DFT results

Ca<sub>2</sub>Mg<sub>3</sub>Y (space group P4/mmm, tetragonal), (110)-oriented surface, 10.8 Å slab by HSE06 -> D(E) averaged from about 0.2 eV below to about 0.2 eV above E<sub>F</sub> 0.688 states/eV per atom
Co<sub>2</sub>AuCuSn<sub>4</sub> (space group P-3m1, trigonal) by optB88-vdW -> D(E) averaged from about 0.2 eV below to about 0.2 eV above E<sub>F</sub> 0.612 states/eV per atom
ScZrSnC (space group P6<sub>3</sub>mc, hexagonal) by GAM -> D(E) averaged from about 0.2 eV below to about 0.2 eV above E<sub>F</sub> 0.296 states/eV per atom
SrTl3, (111) film, about 8 Å thick by PBEsol (remark: doubtful: the k-mesh, or the interpolation on it, may be too coarse) -> D(E) averaged from about 0.2 eV below to about 0.2 eV above E<sub>F</sub> 0.760 states/eV per atom
Pt<sub>3</sub>Au<sub>2</sub>Cu<sub>4</sub> (space group C2/m, monoclinic) by rev-vdW-DF2 -> D(E) averaged from about 0.2 eV below to about 0.2 eV above E<sub>F</sub> 0.432 states/eV per atom
Ti<sub>2</sub>TaGe<sub>2</sub> (space group P4/mbm, tetragonal) by SCAN+rVV10 -> D(E) averaged from about 0.2 eV below to about 0.2 eV above E<sub>F</sub> 0.431 states/eV per atom
Pd<sub>3</sub>Au<sub>8</sub> (space group C2/m, monoclinic), (100)-oriented surface, 8.6 Å slab by r²SCAN -> D(E) averaged from about 0.2 eV below to about 0.2 eV above E<sub>F</sub> 0.294 states/eV per atom
Au2Ag6Sb, (010) film, about 13 Å thick (on the ordered crystal's own axes), with Hg for the outermost Ag by PBEsol -> D(E) averaged from about 0.2 eV below to about 0.2 eV above E<sub>F</sub> 0.324 states/eV per atom
Fe2CoPd3 (space group P4/mmm), (110) surface, 5.6 Å film by HSE06 (remark: doubtful: the cells may be in different spin or electronic states, so their differences needn't come from the stated change) -> D(E) averaged from about 0.2 eV below to about 0.2 eV above E<sub>F</sub> 0.249 states/eV per atom, near-E<sub>F</sub> spin polarization -11.53 %, largest atomic spin magnetic moment 3.550 μ_B
Ba3Au4Cu2 (space group C2/m), (010) surface, 9.2 Å film by PBEsol -> D(E) averaged from about 0.2 eV below to about 0.2 eV above E<sub>F</sub> 0.341 states/eV per atom
Zr3Te, (110) film, about 10 Å thick by HSE06 -> D(E) averaged from about 0.2 eV below to about 0.2 eV above E<sub>F</sub> 0.730 states/eV per atom
Ba<sub>5</sub>Mg (space group C2/m, monoclinic) by SOGGA -> D(E) averaged from about 0.2 eV below to about 0.2 eV above E<sub>F</sub> 1.582 states/eV per atom